Computed values

PET-OMat-S (machine-learned potential) gives barium hydride chloride (space group P4/nmm, tetragonal) a C44 of 17.86 GPa, a Poisson's ratio (Hill) of 0.272, a longitudinal sound velocity v_l (polycrystalline) of 3.683 km s⁻¹, a transverse wave speed c_T in a polycrystalline solid of 2.062 km s⁻¹ and an elastic Debye temperature θ_D of 237.2 K.
PBEsol predicts that Au8Nb3Ta (space group Immm, orthorhombic) has a formation energy of -0.18 eV/atom.
SevenNet-l3i5 (machine-learned potential) gives CrSrBaO4 (space group P2_1/m, monoclinic) a lowest optical-branch frequency at the BZ center (negative for an imaginary mode) of -34.47 1/cm.
PBEsol+SOC gives GaTaSc (space group P4/nmm, tetragonal) a formation energy of -0.40 eV/atom.
vdW-DF2 gives In4NAs3 (space group P-4m2) a calculated HOMO-LUMO energy gap ΔE_HL of 0.000 eV.
r2SCAN+rVV10 predicts that the (100) surface of Sr2MnO3Cl (space group P4/nmm) (9.6 Å film) (remark: doubtful: it includes the strain energy of another functional's geometry) has a surface energy γ of 1.05 J m-2.
PBEsol gives a thin film exposing the (0001) face of CoRu4 (~11 Å slab cut parallel to {111} of the cubic parent structure, with Ir occupying the outermost Ru sites) a vacuum work function of 5.36 eV.
HSE06 predicts that Sn-site W (WSn) in copper zinc tin selenide (space group I-42m, tetragonal) (on 1 of 4 sublattice sites) has a calculated maximum bandgap in the neighbourhood of the Fermi energy of 0.426 eV, a calculated HOMO-LUMO energy gap ΔE_HL of 0.426 eV, a cell spin magnetic moment of 2 μB and a maximum site-projected spin moment of 1.477 μB. Measurements on undoped Cu2ZnSnSe4 (kesterite, I-4) find a band gap of 1.0 eV (approximate value).
HSE06 gives Sc4ZnMgSe8 (space group F-43m, cubic) a calculated bandgap energy of 1.47 eV.
HSE06 gives the (11-20) surface of AgBa2LiP2 (space group P-6m2, hexagonal) (4.4 Å slab) a calculated lowest direct band-gap energy E_dir of 1.127 eV.
HSE06 gives the (100) surface of Zn3PtBa (space group I4mm, tetragonal) (8.8 Å slab) (remark: doubtful: it includes the strain energy of another functional's geometry) a surface energy γ of 0.47 J m-2.
r2SCAN predicts that W-site Sc (ScW) in tungsten digermanide (space group I4/mmm, tetragonal) (on 1 of 9 sublattice sites) has a density of states within about 0.4 eV of the Fermi energy of 0.261 states/eV per atom.
AM05 predicts that pyrochlore Ir2In2O7 has a calculated bandgap energy of 0.00 eV.
PET-OMat-S (machine-learned potential) gives the (101) surface of Fe2PrSi2 (space group I4/mmm, tetragonal) (7.3 Å slab) a surface energy γ of 1.83 J m-2.
r2SCAN predicts that the (100) surface of AgNa2PO4 (space group I-42m, tetragonal) (12.1 Å slab) has a CBM depth below vacuum of 3.86 eV.
HISS gives Mo3Ti (space group Cmmm, orthorhombic) a density of states within about 0.4 eV of the Fermi energy of 0.585 states/eV per atom.
r2SCAN predicts that the (100) surface of AlCo2Zr2 (space group Immm, orthorhombic) (4.0 Å slab) has an average nearest-neighbor distance ⟨d_NN⟩ of 2.403 Å, a separation of the film's two opposite outermost atomic planes of 2.661 Å and a shortest interatomic distance of 2.284 Å.
HISS predicts that the (010) surface of HfCu2Ba2S5 (space group C2/m, monoclinic) (3.9 Å slab) has an ionization potential (IP) of 5.68 eV.
PBEsol predicts that Al5Co (space group P-3m1, trigonal) has a cell volume per atom of 14.7 Å³ per atom.
rVV10 predicts that Zr substituting for Hf (site 2 of 4) in Hf4S3Se4Te (space group P3m1) (25% Zr) has a density of states within about 0.4 eV of the Fermi energy of 0.225 states/eV per atom.
PBEsol gives the (100) surface of Bi2In3Sr2 (space group C2/m, monoclinic) (11.2 Å slab) a surface energy γ of 0.46 J m-2.
r2SCAN predicts that the (010) surface of Ga2Sr2Ge (space group C2/m, monoclinic) (4.2 Å slab) has a surface energy γ of 0.74 J m-2.
r2SCAN predicts that P-site Se (SeP) in Cd2GeSiP4 (space group I-4, tetragonal) (on 1 of 20 sublattice sites) has a lattice constant a of 5.745 Å, a c-axis lattice parameter of 10.73 Å, a doped-site bond distance d_avg, averaged over the 4 nearest neighbours of 2.611 Å and a ΔV/V (per-atom volumes) of 1.396 %.
r2SCAN predicts that Ga2In5ZnPt8 (space group Amm2, orthorhombic) (remark: doubtful: the cell and its end members may not have kept one structure) has a ΔH_mix relative to Pt4Zn3Ga (I4/mmm) and Pt4In3Ga (I4/mmm) of 10.27 meV atom⁻¹.